DFT results

crystal & space group & functional & bulk modulus B$_{0}$ [GPa] \\
\hline
Cu$_{5}$FBr$_{4}$ & I4/mmm & GFN1-xTB (tight binding) & 62 \\
Ti$_{2}$Ni$_{2}$GaP & R3m & PET-OMat-S+D3(BJ) (machine-learned potential) & 156 \\